Ca₂BaO₃ (Immm, no. 71) | GGA-PBEsol (remark: doubtful) | directionally averaged hole effective mass (harmonic mean) 0.829 m0